compound  symmetry  case  method  remark  result  experiment
Li₂HfTiRh₂Pb₂  P4̄m2  -  EV93  -  onset energy of strong light absorption (abs. coeff. 10/μm) 1.477 eV; optical reflectance for 589 nm light 56.61 %; refractive index at 589 nm 5.208; optical extinction coefficient at a wavelength of 589 nm 3.077; refractive index at 193 nm 1.127; optical extinction coefficient at a wavelength of 193 nm 2.192  -
Co4PtNi4  I4/mmm  (110) surface, 10.6 Å film  r2SCAN meta-GGA  doubtful: the run may have ended in a false, metastable or unconverged electronic or spin state  average distance from each atom to its closest neighbor 2.418 Å; shortest interatomic distance 2.372 Å  -
Ta₃TiV₂C₆  P3m1  neutral vacancy on the Ta sublattice (site 3 of 3), 48-atom cell  r2SCAN meta-GGA  -  electronic density of states near the Fermi level (within about 0.4 eV) 0.331 states/eV per atom  -
Ni2MnIn  Fm-3m  (110) surface, 4.2 Å film  AM05  -  net magnetization 1.12 μ_B/atom  -
Be2HgZnTe4  P3m1  (11-20) surface, 6.3 Å film  DFT (PBEsol)  -  electron affinity (EA) 3.84 eV  -
Cd₃ZnSe₂Te₂  R3m  neutral vacancy on the Cd sublattice (next to 3 Se and 1 Te), 32-atom cell  HSE06 hybrid DFT  -  theoretical maximum gap around the Fermi energy 1.509 eV  -
Ba₃Al₂GeSi  Imm2  (010) facet, 12.5 Å film  HISS  -  electron work function 3.12 eV  -
Ba3Ti2PbO9  Amm2  neutral Ba vacancy (site 1 of 2), 30-atom cell, from the pure elements  MACE-MPA-0 (machine-learned potential)  -  E_form 8.44 eV  -
SrAl₂S₄  Cccm  neutral interstitial O atom, 28-atom cell, from the pure elements  r2SCAN meta-GGA  -  E_form -0.99 eV  -
ZnIn₂GeN₄  I4̄2m  (100) facet, 11.9 Å film  DFT (PBEsol)  -  surface energy γ 2.40 J m-2  -
TiTa₂Ru₄Al  P4/mmm  (110) facet, 10.9 Å film  HSEsol  -  electronic density of states near the Fermi level (within about 0.2 eV) 0.335 states/eV per atom  -
CaPtGa₂  Cmcm  (010) facet, 15.1 Å film  DFT (PBEsol)  -  electron work function 2.87 eV  -
Mn₃Al₂B₂  Cmmm  (100) facet, 4.3 Å film  DFT (PBEsol)  doubtful  net magnetization 0.96 μ_B/atom  -
SrScPt₂Ga₂  P3̄m1  (101̄0) facet, 11.4 Å film  N12  -  electronic density of states near the Fermi level (within about 0.2 eV) 0.687 states/eV per atom  -
Hf₃ZrS₇Se  P3m1  neutral vacancy on the S sublattice (site 4 of 7), 36-atom cell, from the pure elements  r2SCAN+D3(BJ)  -  E_form 4.56 eV  -
BaPt3Ni2  P6/mmm  neutral Ba vacancy, 36-atom cell, from the pure elements  DFT (PBEsol)  -  E_form 4.69 eV  -
NaSr₂LaS₄  P2/m  neutral vacancy on the Sr sublattice (site 1 of 2), 32-atom cell  HSE06 hybrid DFT  -  theoretical maximum gap around the Fermi energy 2.144 eV; theoretical energy separation between the highest filled and lowest empty states 0.000 eV; total spin magnetic moment of the cell 1.999 μ_B; largest local magnetic moment (spin contribution) 0.290 μ_B  -
InAl₂As₂Sb  I4̄m2  Ge dopant on an As site, 1 in 10  HSE06 hybrid DFT  doubtful: it includes the strain energy of another functional's geometry  substitution energy 1.88 eV  -
Y₄Zn₃Al  Pmmm  Ca dopant on an Y site (next to 2 Al and 6 Zn), 1 in 16  DFT (PBEsol)  -  electronic density of states near the Fermi level (within about 0.4 eV) 0.780 states/eV per atom  -
Nb₂W₃Mo₄  P3̄m1  -  mBEEF  -  theoretical band gap E_g 0.00 eV  -
PBr5  Pbcm  (001) surface, 8.4 Å film  MS0  doubtful: it includes the strain energy of another functional's geometry  surface energy γ 0.07 J m-2  -
BaSrZn₂Sn₂  P3̄m1  (112̄0) facet, 9.2 Å film  optB88-vdW  doubtful: it includes the strain energy of another functional's geometry  surface energy γ 0.80 J m-2  -
La₂Y₂Sc₂O₉  Cm  Ti dopant on an Y site (5-fold site), 1 in 4  DFT-LDA  -  theoretical maximum gap around the Fermi energy 2.930 eV; theoretical energy separation between the highest filled and lowest empty states 0.179 eV  -
PbClBr  Pnma  -  HISS  -  theoretical maximum gap around the Fermi energy 4.742 eV; theoretical energy separation between the highest filled and lowest empty states 4.742 eV  -
ThCuPO  P4/nmm  (100) surface, 7.7 Å film  HSE06 hybrid DFT  -  theoretical band gap E_g 0.52 eV  -
La2Pd2In  P4/mbm  (100) surface, 3.9 Å film  r2SCAN meta-GGA  doubtful  electronic density of states near the Fermi level (within about 0.2 eV) 0.813 states/eV per atom  -
La₂Ni₃AlGe₄  C222  In dopant on a Ge site (site 1 of 3), 1 in 12  DFT-LDA  doubtful: it includes the strain energy of another functional's geometry  substitution energy 0.71 eV  -
ZrTiV₂Mo₄N₈  C2/m  -  HSE06 hybrid DFT  -  theoretical band gap E_g 0.00 eV  -
Fe₃Ni₂  Pmna  -  BEEF-vdW  -  net magnetization 1.83 μ_B/atom  Fe0.6Ni0.4 (alloy, Fm-3m): saturation moment per atom = 1.82 μB
BaSnF₆  Fm3̄m  (001) facet, 13.6 Å film  DFT (PBEsol)  -  surface energy γ 0.24 J m-2  -
Zr₂TiGe₂  P4/mbm  (101) facet, 11.6 Å film  OFR2  -  electronic density of states near the Fermi level (within about 0.2 eV) 0.989 states/eV per atom  -
Co₄AgAl₅  P4/mmm  (110) facet, 4.0 Å film  r2SCAN meta-GGA  -  average distance from each atom to its closest neighbor 2.464 Å; film thickness (nucleus to nucleus) 2.111 Å; shortest interatomic distance 2.398 Å  -